## orthorhombic In3Al2Sb2As3 (Imm2, orthorhombic), under biaxial strain of +3% in the (010) plane, other dimensions fixed
r²SCAN results
remark: doubtful: the gap is so narrow that the bands may be crossed or inverted
calculated smallest valence-to-conduction band gap at the same k-point: 0.105 eV